Calculated properties

r2SCAN gives tetragonal BaGd2PtO5 (P4/mbm, tetragonal) an in-plane electron effective mass m*ab of 1.1 m_e and a c-axis electron effective mass of 1.7 m_e.
r²SCAN+rVV10 predicts that Ag2CdGeTe4 (I-4) has an in-plane electron effective mass m*ab of 0.077 m_e and a c-axis electron effective mass of 0.070 m_e.
r2SCAN predicts that orthorhombic AgCuSe (Pnma, orthorhombic) has an electron mass parallel to the b-axis of 0.39 m_e, a c-axis electron effective mass of 0.58 m_e and an effective electron mass in the a direction of 0.82 m_e.
r²SCAN+rVV10 gives monoclinic Tl4USe4 (C2/m, monoclinic) a CB effective mass me* at 5° from the a* direction of 1.6 m_e, an electron mass parallel to the b-axis of 2.8 m_e and a me* (5° from [001]) of 3.7 m_e.
r²SCAN+rVV10 predicts that Cs2Bi2SnS6 (C2/m) has an electron mass parallel to the b-axis of 0.59 m_e, a me* (5° from [100]) of 0.61 m_e and an electron m* at 5° relative to the a–b plane normal of 2.7 m_e.
r²SCAN+rVV10 predicts that orthorhombic BaAuPuTe3 (Cmcm, orthorhombic) has a c-axis electron effective mass of 4.5 m_e, an effective electron mass in the a direction of 7.8 m_e and an electron mass parallel to the b-axis of 13 m_e.
r²SCAN+rVV10 predicts that orthorhombic Rb2SeS (Cmcm, orthorhombic) has an electron mass parallel to the b-axis of 0.41 m_e, an effective electron mass in the a direction of 0.83 m_e and a c-axis electron effective mass of 1.2 m_e.
r2SCAN gives trigonal Ca10(PO4)6Te (P-3, trigonal) an in-plane electron effective mass m*ab of 1.9 m_e and a c-axis electron effective mass of 0.51 m_e.
r2SCAN predicts that triclinic Sr4Zr4O11 (P1, triclinic) has a c-axis electron effective mass of 0.80 m_e, an electron effective mass at 4° from [110] of 0.83 m_e and an electron effective mass at 4° from [1−10] of 5.1 m_e.
r²SCAN+rVV10 gives hexagonal WSe2 (P-6m2, hexagonal) an in-plane electron effective mass m*ab of 0.63 m_e and a c-axis electron effective mass of 0.50 m_e.
r2SCAN predicts that KNiPaS4 (P-1) has a me* (6° from [100]) of 9.5 m_e and a conduction-band effective mass 17° off the ac-plane normal of 44 m_e.
r²SCAN+rVV10 gives C36H42O2 (P-1) an electron mass parallel to the b-axis of 1.0 m_e and a me* (7° from [001]) of 16 m_e.
r2SCAN gives monoclinic SrBeF4 (P21/c, monoclinic) a me* (15° from [100]) of 0.52 m_e, an electron mass parallel to the b-axis of 0.56 m_e and an electron m* at 15° relative to the a–b plane normal of 0.59 m_e.
r²SCAN+rVV10 predicts that tetragonal CsRb2AsS4 (I-42m, tetragonal) has an in-plane electron effective mass m*ab of 1.0 m_e and a c-axis electron effective mass of 0.94 m_e.
r²SCAN+U predicts that orthorhombic K2FeF5 (Pnma, orthorhombic) has an electron mass parallel to the b-axis of 17 m_e.
r²SCAN+rVV10 predicts that monoclinic Fr2UO2S2 (C2/m, monoclinic) has an electron mass parallel to the b-axis of 3.4 m_e.